Formula	Space group	Theory	Result
tetragonal Ba3 I2 O5 Sc2	I4/mmm	r²SCAN+rVV10	occupation n_5p per I atom 5.7; occupied I 5p band centre relative to the VBM -1.19 eV
hexagonal Mg3 Sr1 Zn2	P6/mmm	DFT-r2SCAN	occupation n_3d per Zn atom 10; DOS-weighted average of E − E_F over occupied Zn 3d states -7.39 eV
Sc6Mg5Ga	Cmmm	DFT-r2SCAN	occupation n_3d per Sc atom 2.0; DOS-weighted average of E − E_F over occupied Sc 3d states -1.04 eV; occupation n_4s per Ga atom 1.4; DOS-weighted average of E − E_F over occupied Ga 4s states -6.35 eV; occupation n_4p per Ga atom 3.1; DOS-weighted average of E − E_F over occupied Ga 4p states -2.07 eV
Sr3Ni2O6	R-3c	r²SCAN+U	occupation n_3d per Ni atom 8.1; occupied Ni 3d band centre relative to the VBM -3.27 eV; occupation n_2p per O atom 5.2; occupied O 2p band centre relative to the VBM -2.10 eV